First-principles data

Calculations on the Cu-B pair (Cu on Mo's site and interstitial B) in Mo in Im-3m (108-site supercell, 1.87 Å apart, sharing no host neighbours, B beside 5 Mo) with r2SCAN yield a minimum B-Mo distance of 2.09 angstrom.